| crystal | functional | remark | result |
|---|---|---|---|
| the gas-phase reaction [Lu(NH2)3]2 → 2 Lu(NH2)3 | CCSD(T)//PBE0-D3(BJ) | not checked against measurements | dissociation enthalpy at 298 K 296.3 kJ/mol |
| gas-phase reaction [BHMe2]2 → 2 BHMe2 | CCSD(T)//PBE0-D3(BJ) | not checked against measurements | dissociation enthalpy at 298 K 101.1 kJ/mol |
| gas-phase reaction [Al(OiPr)3]2 → 2 Al(OiPr)3 | r²SCAN-D4//PBE0-D3(BJ) | not checked against measurements | dissociation enthalpy at 298 K 286.1 kJ/mol |
| gas-phase reaction Cu4Cl4 → 4 CuCl | optB88-vdW//PBE0-D3(BJ) | not checked against measurements | enthalpy of dissociation at 298 K 739.8 kJ/mol |